DFT results

Formula & Space group & Case & expt. & Theory & Remark & Result \\
\hline
In3GaSe4 & P3m1 & Ge substituting for In (site 2 of 3), 16.7% Ge & - & DFT (PBEsol) & - & computed E$_{LUMO}$ − E$_{HOMO}$ 0.000 eV \\
alpha-NiS & P63/mmc & (10-10) surface, 8.8 Å film & - & DFT (PBEsol) & - & work function φ 5.39 eV \\
tungsten disulphide (WS$_{2}$) & P6$_{3}$/mmc, no. 194 & 2D sheet, 1 monolayer & - & DFT-LDA & - & energy of cleavage 0.20 J/m² \\
AlInMgO$_{4}$ & R3m, no. 160 & neutral oxygen-site vacancy (V$_{O}$) (next to 1 Al and 3 Mg), pure-element reservoirs, 28-atom supercell & - & revPBE & doubtful: it includes the strain energy of another functional's geometry & ΔE$_{f}$ 5.96 eV \\
AsIn$_{2}$P & R$\bar{3}$m, no. 166 & tin atom occupying a phosphorus lattice site (Sn$_{P}$), 1 of 7 replaced & - & DFT (PBE) & - & DOS near E$_{F}$ (about ±0.4 eV) 0.460 states/eV per atom \\
alpha-tungsten(1 1 1) & - & d$_{slab}$ = 10.1 Å & bulk W (Im-3m): band gap = 0 eV (a metal, no gap) & DFT-LDA & - & computed electronic band gap 0.00 eV \\
BST50 (BaSrTi$_{2}$O$_{6}$) & P4/mmm, no. 123 & - & - & r2SCAN meta-GGA & - & a 3.957 Å; unit cell dimension c 7.909 Å; calculated density 5.588 g/cc; mean nearest-neighbour distance 2.130 Å; average bond length from Ba to its 12 closest atoms 2.827 Å \\
Br$_{4}$PbSn & - & 2D sheet & - & HSEsol & - & electron affinity 4.23 eV \\